formula  system  method  remark  result
a-Ga-Zn-O (cation ratio Ga:Zn = 1:5)  Zn atom (bonded to 4 O; 2.51 Å from the defect) at interstitial H (charge +1; as a hydroxyl; nearest metals Zn at 2.3 Å, Zn at 2.5 Å, Zn at 2.5 Å, Zn at 2.6 Å and Zn at 2.7 Å)  HSE06 on r2SCAN geometries  such values missed their lab check; a learned potential made the glass  quadrupole coupling C_Q of ⁶⁷Zn 11.7 MHz
gas-phase dissociative electron attachment e⁻ + BMe2(tBu) → BMe(tBu)⁻ + CH3  -  B2GP-PLYP-D3(BJ)//ωB97X-D3(BJ)  not checked against measurements  thermochemical threshold energy at 0 K 4.31 eV